Simulation summary

1. MnSi(BO3)2 (space group R-3): r2SCAN+U formation enthalpy -2.65 eV per atom
2. In₂S₈Ti₃ (space group C2/m, no. 12): r²SCAN formation enthalpy -1.21 eV per atom